Computed values

When N substituting for O in BaB2GeO6 in R-3 (1 in 24) is calculated with PBEsol, the net magnetic moment of the simulation cell (spin only) is 1 μ_B and the highest spin magnetic moment among all atomic sites is 0.464 μ_B.

When Li₃PTe₂Se₂ in Pc is calculated with r2SCAN, the ΔEf is -0.74 eV/atom.

When Y₃Sc₂InN₆ in P4mm is calculated with r2SCAN, the unit-cell parameter a is 3.364 Å and the lattice parameter c is 14.14 Å.

We ran r2SCAN on LaPdAuSn₂ in P4/nmm and found that its unit-cell parameter a is 4.662 Å, its lattice parameter c is 10.79 Å, its D_calc is 9.626 g cm⁻³, its average distance from each atom to its closest neighbor is 2.821 Å and its shortest interatomic distance is 2.587 Å.

When a neutral Ga monovacancy (5-fold site) in La₂CuZn₄Ga₃ in P-4m2 (30-atom simulation cell) is calculated with HSE06, the DOS near EF (about ±0.4 eV) is 0.406 states/eV per atom.

We ran SCAN+rVV10 on the (110) face of rock-salt BaPo (5.0 Å slab) (remark: doubtful: it includes the strain energy of another functional's geometry) and found that its surface energy σ is 0.52 J/m².

We ran PET-OMat-S (machine-learned potential) on a neutral Co-on-Cu antisite (next to 3 Al, 2 Co, 2 Cu and 2 Ti) in Ti2CoCu3Al2 in Pm (32-atom cell, from the pure elements) and found that its ΔEf is -0.13 eV.

We ran PET-OMat-S (machine-learned potential) on Hf₅Zr₂N₂ in C2/m and found that its bulk elastic modulus is 130 GPa.